| formula | symmetry | case | functional | work function [eV] |
|---|---|---|---|---|
| cubic AlZnAuSc | F-43m | (110) surface plane, 4.5 Å thick film | MGGAC | 4.2 |
| monoclinic RhAsP | P21/c | (001) surface plane, 8.2 Å thick film | TASK | 4.8 |
| Heusler HfPd2Sn | Fm-3m | (110) surface, 11.5 Å film | optB88-vdW | 4.5 |
| hexagonal PdPt2La3Mg3 | P-62m | (10-10) surface plane, 13.2 Å thick film | HSE | 2.7 |
| TiPSe | - | thin film exposing the (001) face, around 12 Å in thickness, indices relative to the ordered structure's axes, outermost Se exchanged for S | LDA | 5.3 |
| tetragonal GaNi7P2 | I4/mmm | (100) surface plane, 5.4 Å thick film | r²SCAN | 4.7 |
| ZrIrP | Pnma | (100) surface, 16.2 Å film | r2SCAN+SOC | 4.6 |
| NbWB | Cmcm | (100) surface, 6.5 Å film | HSE | 4.2 |
| orthorhombic Ag2H2F5 | Immm | (010) surface plane, 9.6 Å thick film | r²SCAN | 7.3 |
| tetragonal W5Nb4 | I4/mmm | (100) surface plane, 14.4 Å thick film | HISS | 3.8 |
| tetragonal CuMoTiHf | P4mm | (110) surface plane, 9.1 Å thick film | r²SCAN | 4.4 |
| inverse Heusler CoFe2Si | - | (110) surface plane, 3.9 Å thick film | r²SCAN | 4.7 |